Formula  Case  Method  Isotropic ¹³C hyperfine coupling a [MHz]  Axial ¹³C hyperfine coupling b (A∥ = a + 2b) [MHz]  Net spin on the atom (in its Voronoi cell) [electrons]
4H-carborundum  O dopant on a C site adjacent to a C-site vacancy, 4H polytype, charge -1, spin 1/2, on the hexagonal site of C and the quasi-cubic site of C, about Cs symmetry, nucleus: C with 4 Si at 1.88 to 1.97 Å, 4.01 Å from the atom with the most spin, mean of 2 alike  PBEsol on HSE06 geometries  31.7  2.18  0.033